LuScHfO5 in Cmc21, Cl substitutional on O (Cl(O)) (site 2 of 5), 1/20 substitution; DFT-r2SCAN; net spin magnetisation per cell 1 μB; max. atomic spin moment ms 0.063 μB